Experiment gives AgBC4N4 (P-43m) a = 5.732 Å (cubic) and a density of 1.964 g/cm³ (cubic, X-ray density). When silver tetracyanoborate (AgBC₄N₄) (P4̄3m) is calculated with GGA-PBEsol, the lattice constant a is 5.685 Å, the density is 2.013 g/cm³ and the mean distance to the nearest neighbour is 1.306 Å.